DFT results

Crystal, Symmetry, System, Functional, Result
K4CuAlF8 (potassium copper aluminum fluoride), #12, "-3% biaxial strain in the (001) plane, other dimensions held", PET-OMat-S (machine-learned potential), strain energy Es 9.952 meV/atom; average of the two in-plane principal stresses (tension taken as positive) -3.558 GPa
NaI (sodium iodide), #225, +2.4% biaxial strain in the (110) plane, LDA, strain energy Es 4.083 meV/atom; average of the two in-plane principal stresses (tension taken as positive) 0.865 GPa
Cu3In2AlO6 (copper indium aluminum oxide), #12, +1% biaxial strain in the (001) plane, PBEsol, strain energy Es 2.040 meV/atom; average of the two in-plane principal stresses (tension taken as positive) 2.626 GPa
PbCaTi2O6, R3m, -3% biaxial strain in the (0001) plane, revPBE, strain energy Es 22.16 meV/atom; average of the two in-plane principal stresses (tension taken as positive) -9.763 GPa
CuAu-ordered In0.5Ga0.5Sb, -, +5.4% shear strain between [110] and [001], CHGNet 0.3.0 (machine-learned potential), strain energy Es -0.457 meV/atom; stress in shear -0.008 GPa
Li2GeWO6, #148, +2.4% biaxial strain in the (10-10) plane, PBE, strain energy Es 11.28 meV/atom; average of the two in-plane principal stresses (tension taken as positive) 7.996 GPa
SbSeI, Pnma, +2.4% biaxial strain in the (100) plane, PET-OMAD-S+D3(BJ) (machine-learned potential), strain energy Es 4.517 meV/atom; average of the two in-plane principal stresses (tension taken as positive) 1.044 GPa
NaLiTa2O4, P-3m1, -0.8% biaxial strain in the (0001) plane, PBE, strain energy Es 2.313 meV/atom; average of the two in-plane principal stresses (tension taken as positive) -4.152 GPa
ordered Ga0.5Al0.5As0.5Sb0.5, #160, -1% biaxial strain in the (0001) plane, PET-OMat-S (machine-learned potential), strain energy Es 1.922 meV/atom; average of the two in-plane principal stresses (tension taken as positive) -1.156 GPa
SrGeMoO6, #149, -0.75% biaxial strain in the (11-20) plane, PBE, strain energy Es 0.706 meV/atom; average of the two in-plane principal stresses (tension taken as positive) -0.975 GPa
Sr-Eu-Al compound SrEuAl8, #65, -3% biaxial strain in the (001) plane, PET-OMat-S (machine-learned potential), strain energy Es 14.89 meV/atom; average of the two in-plane principal stresses (tension taken as positive) -3.764 GPa
ordered Hf0.5Zr0.25Ti0.25O2, #35, -2% uniaxial strain along [100], PET-MAD-S 1.6 (machine-learned potential), strain energy Es 6.015 meV/atom; stress along the uniaxial loading direction (positive for tension) -8.082 GPa
TiO2, P3121, +1.5% uniaxial strain along [0001], GFN1-xTB (tight binding), strain energy Es 0.541 meV/atom; stress along the uniaxial loading direction (positive for tension) 0.689 GPa
MnSiN2, #33, -1% biaxial strain in the (010) plane, PET-OMat-S (machine-learned potential), strain energy Es 1.941 meV/atom; average of the two in-plane principal stresses (tension taken as positive) -2.745 GPa
rhombohedral BiFeO3, -, +1.2% biaxial strain in the (0001) plane, SevenNet-0 (machine-learned potential), strain energy Es 2.497 meV/atom; average of the two in-plane principal stresses (tension taken as positive) 2.571 GPa
ordered Sc0.75In0.25N, #166, +1.6% biaxial strain in the (0001) plane, PET-MAD-S 1.6 (machine-learned potential), strain energy Es 8.251 meV/atom; average of the two in-plane principal stresses (tension taken as positive) 6.926 GPa
K5RbS6 (potassium rubidium sulfide), #38, -3% biaxial strain in the (100) plane, PBE+D3, strain energy Es 7.146 meV/atom; average of the two in-plane principal stresses (tension taken as positive) -1.190 GPa
Cd4Zn2SSe5, P3m1, "-1.5% biaxial strain in the (0001) plane, other dimensions held", Stillinger-Weber (force field), strain energy Es 5.499 meV/atom; average of the two in-plane principal stresses (tension taken as positive) -2.368 GPa
BaTiO3 (barium titanium oxide), #38, +3% uniaxial strain along [010], PBEsol, strain energy Es 6.680 meV/atom; stress along the uniaxial loading direction (positive for tension) 5.523 GPa
LaRu3Si2 (lanthanum ruthenium silicide), #191, +1.5% biaxial strain in the (0001) plane, PET-MAD-S 1.6 (machine-learned potential), strain energy Es 1.484 meV/atom; average of the two in-plane principal stresses (tension taken as positive) 0.664 GPa
Pb2MgSSe2, #71, "+3% biaxial strain in the (010) plane, other dimensions held", PBEsol, strain energy Es 20.05 meV/atom; average of the two in-plane principal stresses (tension taken as positive) 3.954 GPa
ordered Ge0.625Si0.375, #160, -1.5% biaxial strain in the (0001) plane, LDA, strain energy Es 6.264 meV/atom; average of the two in-plane principal stresses (tension taken as positive) -3.134 GPa
rock salt TiC, -, -1% uniaxial strain along [001], MACE-MPA-0 (machine-learned potential), strain energy Es 1.870 meV/atom; stress along the uniaxial loading direction (positive for tension) -5.987 GPa
ordered Al0.25Ga0.75P, #215, -3% biaxial strain in the (001) plane, PBEsol, strain energy Es 16.92 meV/atom; average of the two in-plane principal stresses (tension taken as positive) -4.533 GPa